DFT results

Compound & Space group & Case & Theory & Remark & Result \\
\hline
Cd$_{2}$ZnHgSSe$_{3}$ & Cm & - & DFT-r2SCAN & - & volume 26.5 Å³ per atom \\
YScSeS & Pm & - & DFT-PBEsol & - & volume 20.2 Å³ per atom \\
TaS$_{2}$ & R$\bar{3}$m & (0001) in-plane biaxial strain of -2.4% & HSE06+D3(BJ) & - & density of states within about 0.2 eV of the Fermi level 0.356 states/eV per atom; mean Fermi velocity 7.138 10⁵ m/s; energy relative to the unstrained cell 16.61 meV/atom; mean in-plane stress, positive in tension -6.174 GPa \\
Cu$_{8}$Mn & I4/mmm & at the lattice parameters of MnPt$_{8}$ & DFT-PBEsol & without LO-TO splitting & highest zone-center phonon frequency 137 cm⁻¹ \\